Calculated properties

WGe2 in I4/mmm, tetragonal, uniaxial [110] strain of -1% by r²SCAN => lattice constant a 3.308 Å, lattice constant c 8.199 Å, density 12.19 g/cm³, mean distance to the nearest neighbour 2.668 Å, shortest distance from W to its first shell of neighbours 2.680 Å, longest distance from W to its first shell of neighbours 2.768 Å [experiment: WGe2 (β, MoSi2 type, I4/mmm): a = 3.32, c = 8.192 Å (synthesised at high pressure); unstrained WGe2 (MoSi2 type, I4/mmm): density = 12.1 g/cm³ (X-ray density, Ge-rich limit of homogeneity range, X-ray powder diffraction)]
Al5N2P2As in R3m, rhombohedral, -3% axial strain along [1-100] at fixed cross-section by GGA-PBEsol (remark: without LO-TO splitting) => highest zone-center phonon 709 cm-1
SnCuSc2 in P4/mmm, tetragonal by SevenNet-0 (machine-learned potential) (remark: doubtful: it relaxed to a cell whose proportions differ from the given one's by over 8%) => formation energy -0.5 eV/atom
Au2RhHf in P4/mmm, tetragonal by BEEF-vdW => volume 18 Å³/atom
TiTaSi in I4/mmm, tetragonal by HSE => lowest optical phonon at the zone centre (negative if imaginary) 102.0 cm⁻¹
Mg2Cd3SSe4 in R3m, rhombohedral by r2SCAN+rVV10+SOC => formation energy -1.0 eV/atom
Sb2S2Te in R-3m, rhombohedral by PBEsol+D3 => electron effective mass 0.11 m_e
Ga3AuCa2 in Cm, monoclinic by PET-OMat-S (machine-learned potential) => shear modulus (Hill average) 29.58 GPa, Young's modulus (Hill average) 75.17 GPa, Poisson's ratio (Hill average) 0.271, longitudinal speed of sound in a polycrystal 3.906 km/s, transverse speed of sound in a polycrystal 2.190 km/s, elastic Debye temperature 259.7 K